DFT results

formula  case  functional  remark  result
PEt3 adsorbed on hydroxylated α-Al2O3(0001), with 15.3 bridging OH per nm²  0.73 intact molecules per nm²  r2SCAN+rVV10  -  E_def(surface) 0.05 eV; distortion energy of the adsorbate, E_dist,ads 0.01 eV; interaction energy of the deformed adsorbate and surface -0.83 eV; Ec^nl contribution to E_ads -0.41 eV
tricarbonyl(1,3-cyclohexadiene)ruthenium adsorbed on hydroxylated anatase TiO2(001), with 4.7 terminal OH per nm²  0.78 intact molecules per nm²  r2SCAN+rVV10  the real surface's reconstruction is left out  E_def(surface) 0.02 eV; distortion energy of the adsorbate, E_dist,ads 0.02 eV; interaction energy of the deformed adsorbate and surface -0.81 eV; Ec^nl contribution to E_ads -0.48 eV
atomic O adsorbed on clean Pd(111)  adsorbate surface density 0.95 × 10¹⁸ m⁻²  r2SCAN+rVV10  -  E_def(surface) 0.11 eV; interaction energy of the deformed adsorbate and surface -4.49 eV; Ec^nl contribution to E_ads -0.12 eV; change in zero-point energy upon adsorption 0.08 eV; highest adsorbate harmonic frequency 436 cm-1
SiH2(NHtBu)2 adsorbed on Si0.5Ge0.5(100)-(2×1), with one H on each dimer atom  0.41 intact molecules per nm²  r2SCAN+rVV10  one random arrangement of the alloy  E_def(surface) 0.01 eV; distortion energy of the adsorbate, E_dist,ads 0.01 eV; interaction energy of the deformed adsorbate and surface -0.54 eV; Ec^nl contribution to E_ads -0.43 eV
HBr on clean Al(111)  0.91 intact molecules per nm²  r2SCAN+rVV10  at best metastable, as a reacted form is lower in r2SCAN+rVV10  E_def(surface) -0.01 eV; distortion energy of the adsorbate, E_dist,ads 0.02 eV; interaction energy of the deformed adsorbate and surface -0.24 eV; Ec^nl contribution to E_ads -0.10 eV; change in zero-point energy upon adsorption -0.01 eV; highest adsorbate harmonic frequency 2164 cm-1
Hf(NEt2)4 adsorbed on Ru(0001), with a full layer of H in fcc hollows  0.63 intact molecules per nm²  r2SCAN+rVV10  at best metastable, as a reacted form is lower in r2SCAN+rVV10  E_def(surface) 0.01 eV; distortion energy of the adsorbate, E_dist,ads 0.23 eV; interaction energy of the deformed adsorbate and surface -1.54 eV; Ec^nl contribution to E_ads -1.19 eV
tris(N,N'-diisopropylformamidinato)indium adsorbed on bare Cu(111)  0.67 intact molecules per nm²  r2SCAN+rVV10  -  E_def(surface) 0.01 eV; distortion energy of the adsorbate, E_dist,ads 0.43 eV; interaction energy of the deformed adsorbate and surface -1.96 eV; Ec^nl contribution to E_ads -1.28 eV
Co(CO)3(NO) adsorbed on Si(100)-(2×1), with one Cl on each dimer atom  coverage 0.85 per nm², intact  r2SCAN+rVV10  -  E_def(surface) 0.00 eV; distortion energy of the adsorbate, E_dist,ads 0.00 eV; interaction energy of the deformed adsorbate and surface -0.32 eV; Ec^nl contribution to E_ads -0.22 eV
BF3 adsorbed on TiN(111), with a full layer of O in the places of the next N, and H on one O in three  coverage 1.08 per nm², intact  r2SCAN+rVV10  an idealized termination  E_def(surface) 0.43 eV; distortion energy of the adsorbate, E_dist,ads 1.77 eV; interaction energy of the deformed adsorbate and surface -3.69 eV; Ec^nl contribution to E_ads -0.25 eV; change in zero-point energy upon adsorption 0.03 eV; highest adsorbate harmonic frequency 1093 cm-1
HBr adsorbed on α-cristobalite SiO2(101) with 4.9 single silanols per nm²  coverage 0.61 per nm², intact  r2SCAN+rVV10  -  E_def(surface) 0.21 eV; distortion energy of the adsorbate, E_dist,ads 0.07 eV; interaction energy of the deformed adsorbate and surface -0.68 eV; Ec^nl contribution to E_ads -0.09 eV; change in zero-point energy upon adsorption 0.05 eV; highest adsorbate harmonic frequency 1761 cm-1
GaCl₃-adsorbed slab of hydroxylated β-Ga₂O₃(010) with 5.8 terminal OH and 5.8 bridging OH per nm²  0.73 intact molecules per nm²  r2SCAN+rVV10  -  E_def(surface) 0.57 eV; distortion energy of the adsorbate, E_dist,ads 0.45 eV; interaction energy of the deformed adsorbate and surface -2.99 eV; Ec^nl contribution to E_ads -0.39 eV; change in zero-point energy upon adsorption 0.03 eV; highest adsorbate harmonic frequency 417 cm-1
ZrCp(NMe2)3 adsorbed on bare Mo(110)  0.89 intact molecules per nm²  r2SCAN+rVV10  -  E_def(surface) 0.53 eV; distortion energy of the adsorbate, E_dist,ads 1.78 eV; interaction energy of the deformed adsorbate and surface -5.87 eV; Ec^nl contribution to E_ads -1.41 eV
H₂S/AlN(10-10)-(OH,H) with one OH on every top Al and one H on every top N  1.08 intact molecules per nm²  r2SCAN+rVV10  the surface is metastable, as it has a lower form  E_def(surface) 0.11 eV; distortion energy of the adsorbate, E_dist,ads 0.01 eV; interaction energy of the deformed adsorbate and surface -0.51 eV; Ec^nl contribution to E_ads -0.15 eV; change in zero-point energy upon adsorption 0.07 eV; highest adsorbate harmonic frequency 2579 cm-1
SiHMe3 adsorbed on β-Si3N4(0001) with 6.0 OH and 6.0 NH per nm²  0.67 intact molecules per nm²  r2SCAN+rVV10  the surface is metastable, as it has a lower form  E_def(surface) 0.02 eV; distortion energy of the adsorbate, E_dist,ads 0.02 eV; interaction energy of the deformed adsorbate and surface -0.62 eV; Ec^nl contribution to E_ads -0.33 eV
SiCl₄ at the H-terminated 4H-SiC(0001) surface, one H atom per topmost Si  1.02 intact molecules per nm²  r2SCAN+rVV10  -  E_def(surface) 0.00 eV; distortion energy of the adsorbate, E_dist,ads 0.00 eV; interaction energy of the deformed adsorbate and surface -0.28 eV; Ec^nl contribution to E_ads -0.24 eV; change in zero-point energy upon adsorption 0.01 eV; highest adsorbate harmonic frequency 617 cm-1
SiCl₂ adsorbed on the clean Si-Co-Si-terminated CoSi₂(111) surface  0.91 intact molecules per nm²  r2SCAN+rVV10  -  E_def(surface) 0.16 eV; distortion energy of the adsorbate, E_dist,ads 0.01 eV; interaction energy of the deformed adsorbate and surface -3.07 eV; Ec^nl contribution to E_ads -0.32 eV; change in zero-point energy upon adsorption 0.05 eV; highest adsorbate harmonic frequency 563 cm-1